Calculated properties

formula	space group	system	theory	computed VBM–CBM gap [eV]
V6Si7As5	Cmm2	-	r2SCAN	0.00
Ag2Hg2SiS5	C2	-	an optimally tuned hybrid with spin-orbit coupling	1.67
CaScAl₃O₇	P2₁/c	-	HSE06	5.84
Ba₇Ir₂O₁₃	P1̄	-	HSE06	2.12
NiHfO₃	R3̄	-	r²SCAN+U	4.11
RhSnCl₅	P2₁	-	HSE06	3.25
SrCaFeAlO₅	P2₁2₁2₁	-	r2SCAN	1.27
Rb17CuC18O18N18	C2	-	HSE06	4.90
LiNiAlBr₆	C2	-	HSE06	3.72
InBS₃	R3̄	-	HSE06	0.71
Ba₅Ru₉O₂₈	P1	-	HSE06	1.85
Mo₂Te₃S	P6₃/mmc	-	HSE06	1.11
dicalcium germanate (Ca₂GeO₄)	Pbam	-	HSE06	4.62
ZnRh₄O₈	F4̄3m	nonmagnetic calculation	HSE06	0.07
LiSi3CN3	Cmc21	-	HSE06	5.00
Na2MgAl2SiO4(PO4)2	I41/acd	-	HSE06	7.30